Computed values

Calculations on tetragonal V5RhSi2 [P-4m2] with LDA (remark: doubtful: it includes the strain energy of another functional's geometry) yield a formation energy of -0.62 eV/atom. Calculations on orthorhombic Sn4C3O [Cmmm] with TPSS (remark: doubtful: it includes the strain energy of another functional's geometry) yield a formation energy of 0.50 eV/atom. With PBEsol, we obtain for triclinic ordered Hf0.75Zr0.25O2 [P-1] a formation energy of -3.57 eV/atom. Calculations on hexagonal LaNi2In [P6_3/mmc] with PBEsol yield a formation energy of -0.37 eV/atom. Calculations on orthorhombic ordered Mg0.5Cd0.5Ni2Ga [Cmmm] with HSE06 (remark: doubtful: it includes the strain energy of another functional's geometry) yield a formation energy of -0.26 eV/atom. With LDA, we obtain for orthorhombic Li2BaPH [Cmcm] (remark: doubtful: it includes the strain energy of another functional's geometry) a formation energy of -0.83 eV/atom. Calculations on monoclinic C8H10S4 [P2_1] with r²SCAN+D3(BJ) yield a formation energy of -0.07 eV/atom. Calculations on rhombohedral LaPdCuGa [R3m] with WC (remark: doubtful: it includes the strain energy of another functional's geometry) yield a formation energy of -0.52 eV/atom.